LDA predicts that neutral In on the Ga site in In3GaTeS3 [#6] (32-atom supercell, referenced to the pure elements) (remark: doubtful: it includes the strain energy of another functional's geometry) has a defect formation energy of -0.13 eV.
PBEsol gives a neutral Hf-on-Al antisite (next to 8 Al and 4 Hf) in HfCr2Al5 [C2/m] (32-atom cell, from the pure elements) a defect formation energy of 1.03 eV.
HSE06 predicts that neutral Ti on the Pd site in TiPdCuIn [#216] (32-atom host supercell) has a density of states within about 0.4 eV of the Fermi level of 0.536 states/eV per atom.
AM05 gives the (110) surface of TaPt2 [#139] (d_slab = 11.9 Å) a calculated band gap of 0.00 eV.
HSE06 gives neutral Sc on the Y site in YScIn2N4 [#65] (32-atom supercell, referenced to the pure elements) (remark: doubtful: it includes the strain energy of another functional's geometry) a defect formation energy of -0.25 eV.
PBEsol predicts that MnFeB3 [#63] has a volume of 7.5 Å³ per atom.
PET-MAD-S 1.6+D3(BJ) (machine-learned potential) predicts that a sheet of HfPtS4 [C2/m] (1 layer) has an energy of formation of -1.10 eV per atom.
PBEsol gives a Ta substitutional on Ca in cubic inverse perovskite Ca3GeO (substitution level 1/24) (remark: doubtful: the moment doesn't fit the electron count, so bands are partly filled on this k-mesh) a net spin moment of the cell of 2.25 μB and a largest spin moment on one atom of 0.955 μB.
HSE06 predicts that the (110) surface of Ta2NbRu2Cu [P4mm] (6.4 Å film) has a density of states within about 0.2 eV of the Fermi level of 0.435 states/eV per atom.
HSE06 gives the (110) surface of HfTiTe4 [#74] (d_slab = 8.3 Å) (remark: doubtful) a calculated band gap of 0.33 eV.
HSE06 predicts that the (010) surface of Ag3SeF2 [#71] (d_slab = 10.3 Å) has a density of states within about 0.2 eV of the Fermi level of 0.191 states/eV per atom.
WC gives a Zr substitutional on Ru in L12 NbRu3 (substitution level 1/24) (remark: doubtful: it includes the strain energy of another functional's geometry) a substitution energy of 0.22 eV.
r2SCAN+SOC predicts that a neutral Zn-on-Ti antisite in Ti3Ir2Zn3 [P-62m] (24-atom cell, from the pure elements) (remark: doubtful: it includes the strain energy of another functional's geometry) has a defect formation energy of 1.25 eV.
HSE06 gives the (010) surface of NaSO2Br [#11] (d_slab = 11.0 Å) an ionization potential of 6.88 eV.
r2SCAN gives a Cd substitutional on Mg (8-fold site) in Mg5Au3 [#193] (substitution level 1/20) a lattice constant a of 7.956 Å, a lattice constant c of 5.617 Å, a mean distance from the doped site to its 8 nearest neighbours of 2.865 Å and a change in volume per atom of 0.281 %.
PBEsol gives Hf2Ta4Si3Ge [#38] a density of states within about 0.4 eV of the Fermi level of 0.304 states/eV per atom, a shear modulus (Hill average) of 124.5 GPa, a Young's modulus (Hill average) of 308.4 GPa, a highest zone-centre vibration of the computed cell of 457.0 cm⁻¹, an energy of mixing from HfTa2Si2 and HfTa2Ge2 in the P4/mbm structure of -0.111 meV/atom and a Poisson's ratio (Hill average) of 0.238.